Calculated properties

orthorhombic gold(III) sulfide in Fdd2 by DFT-PBEsol => density 8.084 g/cm³, mean distance to the nearest neighbour 2.346 Å, lattice constant a 11.44 Å, lattice constant b 14.12 Å, lattice constant c 4.984 Å, mean distance from the S site to its first shell of neighbours 2.368 Å [measured: Au2S3 (amorphous): density = 8.75 g/cm³]
trigonal SSe4TeZr3 in P3m1 by PBE+D3(BJ) => density 5.633 g/cm³, mean distance to the nearest neighbour 2.676 Å, lattice constant a 3.731 Å, lattice constant c 18.32 Å, mean distance from the Zr site to its 6 nearest neighbours 2.698 Å
trigonal C2Ge2NbSi3 in P3m1 by rev-vdW-DF2 => density 4.779 g/cm³, mean distance to the nearest neighbour 2.141 Å, lattice constant a 3.016 Å, lattice constant c 15.29 Å, mean distance from the Nb site to its first shell of neighbours 2.113 Å
Pb2TlNbO6 in Amm2 by DFT-PBEsol => density 8.769 g/cm³, mean distance to the nearest neighbour 2.031 Å, lattice constant a 8.130 Å, lattice constant b 6.102 Å, lattice constant c 6.166 Å, mean distance from the Tl site to its 6 nearest neighbours 2.243 Å
rhombohedral yttrium indium oxide in R3c by DFT-PBEsol => density 6.186 g/cm³, mean distance to the nearest neighbour 2.154 Å, lattice constant a 5.633 Å, lattice constant c 14.75 Å, mean distance from the Y site to its 6 nearest neighbours 2.277 Å
hexagonal Ag3Bi in P-6m2 by DFT (LDA) => density 11.26 g/cm³, mean distance to the nearest neighbour 2.843 Å, lattice constant a 3.149 Å, lattice constant c 9.145 Å, shortest distance from Bi to another atom 3.087 Å
trigonal BN2Sb in P3m1 by DFT-PBEsol => density 6.323 g/cm³, mean distance to the nearest neighbour 1.732 Å, lattice constant a 2.878 Å, lattice constant c 5.881 Å, mean distance from the Sb site to its 4 nearest neighbours 2.250 Å
tetragonal O2SnZn in P4/nmm by rev-vdW-DF2 => density 5.938 g/cm³, mean distance to the nearest neighbour 2.079 Å, lattice constant a 3.885 Å, lattice constant c 8.006 Å, mean distance from the Zn site to its 4 nearest neighbours 2.020 Å